## ilmenite-type MnNiO3, neutral oxygen interstitial (O_i), 40-atom host supercell, chemical potentials taken from the elemental phases
PBE results
formation energy: 3.0 eV

## monoclinic BaTiS3 (space group Pm, monoclinic), neutral barium interstitial (Ba_i), 30-atom host supercell, chemical potentials taken from the elemental phases
PBE results
remark: doubtful
formation energy: -0.1 eV

## wurtzite CdTe, neutral copper interstitial defect (Cu_i), Te-rich limit, 36-atom supercell
PBE+D3(BJ) results
remark: doubtful: it includes the strain energy of another functional's geometry
formation energy: 2.3 eV

## 8H-ZnS (space group P63mc), neutral Zn vacancy (site 3 of 4), 48-atom cell, Zn-rich
revPBE+D3(BJ) results
remark: doubtful: it includes the strain energy of another functional's geometry
formation energy: 4.2 eV

## orthorhombic Cd2TeSe (space group C222, orthorhombic), neutral cadmium monovacancy (V_Cd), biaxially strained by -3.6% in the (110) plane ({100} in cubic notation), cell of 32 atoms, elemental reference states
PBEsol results
formation energy: 2.4 eV

## orthorhombic Sc2InGaN4 (space group Cmmm, orthorhombic), neutral gallium monovacancy (V_Ga), 32-atom host supercell, chemical potentials taken from the elemental phases
PBE results
formation energy: 4.4 eV

## Ga3Al3As5Sb (space group P3m1), neutral Al interstitial, 36-atom cell, from the pure elements
PBE+D3(BJ) results
remark: doubtful: it includes the strain energy of another functional's geometry
formation energy: 2.0 eV

## rhombohedral TaNbCN (space group R3m, rhombohedral), neutral carbon interstitial (C_i), 28-atom host supercell, chemical potentials taken from the elemental phases
PET-MAD-S 1.6 (machine-learned potential) results
formation energy: 3.9 eV

## rhombohedral TiTaC2 (space group R-3m, rhombohedral), neutral nitrogen interstitial defect (N_i), 28-atom host supercell, chemical potentials taken from the elemental phases
MACE-MPA-0 (machine-learned potential) results
formation energy: 2.8 eV

## CsSb2S4 (space group P-1), neutral Cs vacancy, 28-atom cell, from the pure elements
MACE-MPA-0 (machine-learned potential) results
formation energy: 2.7 eV

## monoclinic Sc4InGaN6 (space group C2/m, monoclinic), neutral scandium monovacancy (V_Sc) (site 2 of 2), 24-atom host supercell, chemical potentials taken from the elemental phases
revPBE results
remark: doubtful: it includes the strain energy of another functional's geometry
formation energy: 9.0 eV

## SbInSe2Te (space group R3m), neutral Te vacancy, 35-atom cell, from the pure elements
LDA results
remark: doubtful: it includes the strain energy of another functional's geometry
formation energy: 1.4 eV